1. BaCsF3 (space group R3c, #161): PET-MAD-S 1.6 (machine-learned potential) bulk modulus K 30 GPa
2. NiRh4 (space group I4/m, #87): HSE bulk modulus K 275 GPa
3. Rh3MgB (space group Pm-3m, #221): GGA-PBEsol bulk modulus K 198 GPa
4. ZrZnSn (space group P63/mmc): MACE-MPA-0 (machine-learned potential) (remark: doubtful: it relaxed to a cell whose proportions differ from the given one's by over 8%) bulk modulus K 92 GPa
5. ZnCuAg2 (space group C2/m, #12): GGA-PBEsol bulk modulus K 125 GPa
6. SnIrCoSc3 (space group I4/mmm, #139): r²SCAN (remark: doubtful: it relaxed to a cell whose proportions differ from the given one's by over 8%) bulk modulus K 107 GPa
7. GaMgLiO3 (space group Imm2, #44): GGA-PBEsol bulk modulus K 148 GPa
8. SnSr2BaN (space group P4/mmm, #123): MACE-MPA-0 (machine-learned potential) bulk modulus K 32 GPa
9. SnNiMo (space group P6_3/mmc, #194): GGA-PBEsol bulk modulus K 197 GPa
10. InGaAlSb3 (space group C2221): PET-OMAD-S+D3(BJ) (machine-learned potential) bulk modulus K 51 GPa
11. La2AsSe (space group P4/mmm, #123): r²SCAN bulk modulus K 73 GPa
12. Ti4SiGe3Te4 (space group I-42m, #121): MACE-MPA-0 (machine-learned potential) bulk modulus K 81 GPa
13. PbSiTeO6 (space group P312): SevenNet-0 (machine-learned potential) bulk modulus K 105 GPa
14. BiSrBaI (space group R3m, #160): HISS bulk modulus K 21 GPa
15. InB5Sb6 (space group P3m1, #156): PET-OMAD-S (machine-learned potential) bulk modulus K 70 GPa
16. Cu2ZnGeSeS2Te (space group Cm): PET-MAD-S 1.6 (machine-learned potential) bulk modulus K 66 GPa
17. TaHf3CN3 (space group Pm-3m, #221): r²SCAN bulk modulus K 295 GPa
18. Zn2HgMgS4 (space group R3m, #160): GGA-PBEsol bulk modulus K 67 GPa
19. Zn8SeTe7 (space group P3m1, #156): Stillinger-Weber (force field) bulk modulus K 56 GPa
20. Ag8AuCu3 (space group C2/m, #12): MACE-MPA-0 (machine-learned potential) bulk modulus K 94 GPa
21. CrLiSe2 (space group R3m, #160): PET-OMat-S (machine-learned potential) bulk modulus K 48 GPa
22. Ga3Ir3TiHf2Mg3 (space group Imm2, #44): GGA-PBEsol bulk modulus K 157 GPa
23. AlGa5Sb6 (space group P31m, #157): PET-OMat-S+D3(BJ) (machine-learned potential) bulk modulus K 50 GPa
24. Co3BeTa2 (space group R-3m, #166): GGA-PBEsol bulk modulus K 250 GPa